Computed values

At the r2SCAN+rVV10 level, monoclinic CuAl(10$\bar{1}$) grown on MAX-phase Ti$_2$AlN(0001) shows a separation work of 3.93 J/m², a smallest cross-interface atomic separation of 2.47 angstrom and a contact potential difference Φ(CuAl) − Φ(Ti$_2$AlN) of -0.473 eV.